Calculated properties

With CCSD(T)//ωB97X-D3(BJ), we obtain for gaseous Ni(CO)2(NCMe) (name: (acetonitrile)dicarbonylnickel) (remark: not checked against measurements; the ion may have a lower form; spin-contaminated) an electron affinity E(optimized neutral) − E(optimized anion) of 0.17 eV.

Calculations on a vacancy of O next to interstitial H in cubic Y2O3 (Ia-3) (charge +1, C1 symmetry, atom: the defect's H, with 4 Y and 4 O as neighbours) with r²SCAN (remark: the H fills the vacancy) yield an Einstein wavenumber ν̃_E in the stiffest direction with the remaining atoms held fixed of 1085 cm^-1, a middle principal Einstein frequency of the atom with the rest of the lattice held fixed of 854 cm^-1 and a ν̃_E (softest axis, all other atoms fixed) of 838 cm^-1.

With r2SCAN+rVV10, we obtain for Si₂H₆ adsorption on the pristine TiN(111) slab with Ti termination (not dissociated, surface concentration 1.08E14 cm-2) (remark: the slab's magnetism is unchecked; the slab's magnetism is probably much exaggerated; at best metastable, as a reacted form is lower in r2SCAN+rVV10; some Bader basins are ill defined) a net charge of the adsorbed species by Bader partitioning of -1.19 e.

With r²SCAN, we obtain for an In atom (bonded to 5 O; to 6 O without the defect; 2.97 Å from the defect) at an O vacancy holding one H (charge -1; as H on metal; the missing O was bonded to 1 In, 2 Ga and 1 Zn; nearest metals Ga at 1.6 Å, Ga at 1.8 Å, Zn at 2.5 Å, In at 2.8 Å and Ga at 3.3 Å) in a-InGaZnO (In:Ga:Zn = 2:3:1) (remark: such values missed their lab check, which had only other elements; a learned potential made the glass; metals trap two of the electrons, and in HSE06 such forms are almost never as stable as charge +1) a C_Q (e²qQ/h) of ¹¹⁵In of 186 MHz and a η (EFG) of 0.67.

Calculations on an In atom (bonded to 6 O; 3.09 Å from the defect) at an O vacancy (charge +2; the missing O was bonded to 2 Ga and 1 Zn; nearest metals Ga at 1.8 Å, Zn at 1.9 Å, Ga at 2.7 Å, In at 3.1 Å and Zn at 3.1 Å) in a-InGaZnO (In:Ga:Zn = 1:3:6) with LAK on r2SCAN geometries (remark: such values missed their lab check, which had only other elements; a learned potential made the glass) yield a C_Q (e²qQ/h) of ¹¹⁵In of 339 MHz.

Calculations on Mn substituting for Hf in HfZrO₄ (HZO) (No. 4) (ordered phase of the alloy) with HSE (remark: less sure for a partly filled d or f shell; the host's gap may be too narrow; this method missed its lab check) yield a (0/+) CTL above the VBM of 0.88 eV, a (0/+) CTL below the CBM of 4.85 eV, a (-/0) CTL above the VBM of 1.79 eV, a (-/0) CTL below the CBM of 3.94 eV, a (2-/-) CTL above the VBM of 2.72 eV and a (2-/-) CTL below the CBM of 3.01 eV.

With r2SCAN+rVV10//rev-vdW-DF2, we obtain for the reaction Sc(Me-amd)3(g) + 13/2 Si2Cl6(g) → ScSi(s) + 12 SiCl2(g) + 3 C2H2(g) + 6 HCN(g) + 15 HCl(g) (Me-amd: N,N'-dimethylacetamidinate) (remark: this method missed its lab check, putting depositions too far uphill) a reaction energy from total electronic energies of 55.70 eV, a ΔrG at 200 °C, pi = 1 bar for every gas of 31.50 eV, a ΔrG at 300 °C, pi = 1 bar for every gas of 27.12 eV and a ΔrG at 400 °C, pi = 1 bar for every gas of 22.75 eV.

Calculations on Pt substituting for Ge in cristobalite-like germanium diselenide (No. 122) with r2SCAN+rVV10 with HSE06 band edges (remark: spin-orbit coupling matters here, and is left out; less sure for a partly filled d or f shell) yield a (2-/-) CTL above the VBM of 1.74 eV, a (2-/-) CTL below the CBM of 0.64 eV, a (3-/2-) CTL above the VBM of 2.07 eV and a (3-/2-) CTL below the CBM of 0.30 eV.

Calculations on the reaction Ru(tmm)(CO)3* → Ru(CH2C(CH)CH2)(CO)3* + H* on Ru(10-15) precovered with 8.9 CO per nm² (1.69 nm² cell, tmm: trimethylenemethane) with optB88-vdW//rev-vdW-DF2 (remark: the same calculation in rev-vdW-DF2 missed its lab check on clean surfaces' barriers) yield an Ea,app (from the gas-phase reactant) of -1.36 eV and a change in apparent activation energy relative to the clean surface, both measured from the gas phase of 2.39 eV.

Calculations on H at an interstitial site complexed with Mg substituting for Al in theta-aluminium oxide (charge -1, spin 1/2, on the Al site with 6 O at a mean 1.93 Å, about C1 symmetry, nucleus: O with 3 Al at 1.76 to 1.82 Å, 2.52 Å from the atom with the most spin) with HSE (remark: this charge is never the stable one) yield a ¹⁷O A-tensor eigenvalue of smallest magnitude of -32.1 MHz, an intermediate-magnitude principal value of the ¹⁷O hyperfine tensor of -32.2 MHz, a largest-magnitude principal value of the ¹⁷O hyperfine tensor of -52.6 MHz and a core spin-polarisation contribution to A_iso(¹⁷O) of 4.73 MHz.

Calculations on a Ga atom (bonded to 5 O; 3.90 Å from the defect) at an O vacancy holding one H (charge -1; as H on metal; the missing O was bonded to 2 In and 1 Ga; nearest metals Ga at 1.9 Å, In at 2.1 Å, In at 2.3 Å, In at 3.2 Å and Ga at 3.3 Å) in amorphous indium gallium oxide with an atomic In:Ga ratio of 2:1 with r²SCAN (remark: such values missed their lab check; a learned potential made the glass; metals trap two of the electrons, and in HSE06 such forms are almost never as stable as charge +1) yield a ⁷¹Ga C_Q of -11.9 MHz and a η (EFG) of 0.88.

With r²SCAN, we obtain for a Ga atom (bonded to 4 O at 1.81 to 1.92 Å) (the higher in coupling of 2 such) in a-InGaZnO (In:Ga:Zn = 1:4:1) (defect-free quenched configuration #7) (remark: such values missed their lab check; a learned potential made the glass) a ⁷¹Ga C_Q of 15.5 MHz and a η (EFG) of 0.51.